bare Co(0001) surface, surface Co atom (bonded to 9 Co, and to C and N of the adsorbate; 0.1 Å below the adsorbate-free surface's top heavy atom) beside intact adsorbed benzotriazole, adsorbed at an areal density of 1.19/nm²
functional: r²SCAN+rVV10
min. Co-Co bond distance: 2.34 angstrom
longest Co-Co bond distance: 2.56 angstrom
bond length between surface Co and adsorbate C: 2.09 angstrom
bond length between surface Co and adsorbate N: 2.34 angstrom